Computed values

r2SCAN meta-GGA run on ScNbSb [Pnma] finished: electric field gradient V_zz at Sc = 1.36 ×10²¹ V/m², EFG asymmetry (Sc) = 0.66, magnitude of C_Q(Sc) = 7.23 MHz, highest Sc NQR frequency = 1.48 MHz, electric field gradient V_zz at Nb = -4.83 ×10²¹ V/m², EFG asymmetry (Nb) = 0.44
r2SCAN meta-GGA run on BaIn2Al2 [No. 129] finished: density of electronic states at ε_F = 0.22 per eV per atom
HSE06 hybrid DFT run on Cs2NpPuSe4 [No. 10] finished: calculated minimum direct energy gap = 1.49 eV
r2SCAN meta-GGA run on Ca5Ga2 [No. 72] finished: 4s orbital population per Ga atom (occupied states) = 1.6, normalized first moment of the occupied Ga 4s projected density of states about E_F = -5.63 eV, 4p orbital population per Ga atom (occupied states) = 3.9, normalized first moment of the occupied Ga 4p projected density of states about E_F = -0.96 eV